Simulation summary

HfZr5In3 (P63/mcm); r2SCAN; K$_{0}$: 106 GPa
CsKTeF6 (P3); r²SCAN shifted to the HSE06 gap; ordinary-ray index of refraction at a wavelength of 589 nm: 1.57; refractive index for 589 nm light polarised parallel to the c-axis: 1.49